DFT results

cubic AgBaPtSr [F-43m] by r²SCAN => formation energy per atom -0.51 eV/atom
triclinic C<sub>13</sub>H<sub>17</sub>NO<sub>2</sub>Se [P-1] by r2SCAN+rVV10 => formation energy per atom -0.18 eV/atom
monoclinic AuBr<sub>2</sub>ClK<sub>4</sub> [P2/m] by r2SCAN+rVV10 => formation energy per atom -1.59 eV/atom
rhombohedral F<sub>6</sub>MgRh [R-3] by r²SCAN => formation energy per atom -2.51 eV/atom
half-Heusler CoSnTa [F-43m] by r²SCAN => formation energy per atom -0.25 eV/atom
orthorhombic In<sub>9</sub>Rh<sub>4</sub>Zr<sub>11</sub> [Cmmm] by r²SCAN => formation energy per atom -0.60 eV/atom
monoclinic IrO<sub>9</sub>P<sub>3</sub> [Cc] by r²SCAN => formation energy per atom -1.93 eV/atom
orthorhombic Cl<sub>3</sub>INb [Immm] by r2SCAN+rVV10 => formation energy per atom -1.36 eV/atom